DFT results

We ran PET-OMat-S (machine-learned potential) on Ba2Se2S (space group P-1, #2) (remark: doubtful: the cell and its end members may not have kept one structure) and found that its mixing energy relative to Ba2Se3 and Ba2S3 in the P-1 structure is 27.72 meV per atom.